Simulation summary

| Compound | Space group | Theory | Volume per atom [Å^3/atom] |
|---|---|---|---|
| monoclinic As3Ca2Cd2 | C2/m, No. 12 | r²SCAN | 24 |
| trigonal As4Cu2Mg2Sr3 | P-3m1, No. 164 | r²SCAN | 23 |
| CsCeTeSe | P-3m1 | r2SCAN+rVV10 | 38 |
| Ba4SrRu3O12 | P63mc | r²SCAN | 15 |
| cubic AgCs2I6Y | Fm-3m, No. 225 | r2SCAN+rVV10 | 43 |
| orthorhombic AlCuF6Rb | Pnma, No. 62 | r2SCAN+U | 13 |
| tetragonal Ag15GaMg4 | P4/mmm, No. 123 | r²SCAN | 17 |
| monoclinic CuGaNb | P21/m, No. 11 | r²SCAN | 15 |
| L12 yttrium trialuminide | - | r²SCAN | 19 |
| tetragonal Ca2CuPd4Sb3 | P-4m2, No. 115 | r²SCAN | 21 |
| trigonal CaI6Mn2 | P-31m, No. 162 | r2SCAN+U+rVV10 | 36 |
| monoclinic CaNiPaS4 | P21/m, No. 11 | r²SCAN | 20 |